Calculated properties

HISS predicts that Nb₃TiC₂Sn₂ (space group P3m1, No. 156) has a density of states N(E) averaged over approximately E_F ± 0.2 eV of 0.320 states/eV per atom.
HISS predicts that Sc2FeAl4Ge2 (space group I4/mmm) has a density of states N(E) averaged over approximately E_F ± 0.2 eV of 0.316 states/eV per atom.
WC gives L12 YAl₃ (space group Pm3̄m, No. 221) a density of states N(E) averaged over approximately E_F ± 0.2 eV of 0.316 states/eV per atom and an average band velocity magnitude at E_F of 7.878 10⁵ m/s.
r2SCAN+rVV10 predicts that Sr2HfMoO6 (space group Fm-3m) (on the lattice of Ba2HfMoO6) (remark: doubtful: the cells may be in different spin or electronic states, so their differences needn't come from the stated change) has a density of states N(E) averaged over approximately E_F ± 0.2 eV of 0.323 states/eV per atom.
SCAN gives PdPt₂SbTe (space group P2₁/m, No. 11) (in the unit cell of PdPt₂AsTe) (remark: doubtful: the cells may differ in a second way, such as a distortion that only some of them made, so their differences needn't come from the stated change) a density of states N(E) averaged over approximately E_F ± 0.2 eV of 0.340 states/eV per atom.
r2SCAN predicts that Sc₂Zr₃Co₂ (space group C2/m, No. 12) (at 6 gigapascals) has a density of states N(E) averaged over approximately E_F ± 0.2 eV of 1.027 states/eV per atom.
HSE06 gives Ca₂Pd₂GaSn₃ (space group Cm, No. 8) (at 0.5 gigapascals) a density of states N(E) averaged over approximately E_F ± 0.2 eV of 0.276 states/eV per atom.
v2-sregTM gives BaSr₂CdSb₂O (space group I4mm, No. 107) a density of states N(E) averaged over approximately E_F ± 0.2 eV of 0.155 states/eV per atom.